Calculated properties

[r²SCAN on r²SCAN+rVV10 geometries] bare W(110), Si atom (in Cl3Si; bonded to 3 Cl, and to 3 W of the surface) of the adsorbed product of the step SiCl4 → SiCl3* + Cl*, coverage 0.88 per nm² (remark: the product may have lower forms): net Bader charge of the silicon atom in the ground state = 1.58 e, Si Bader charge (core-hole state, incl. hole charge) = 0.89 e, increase in the adsorbate's Bader electron population with the core hole (an overestimate of the charge transfer) = 1.03
[r2SCAN] Si on Ru's site in amorphous Ru46W28N26, mean over sites (remark: a learned potential made the glass): Bader charge of Si = 0.94 e, Bader volume of Si = 10.2 Å³, μ(Si) = 0 μ_B, first-neighbour distance of the Si atom = 1.91 Å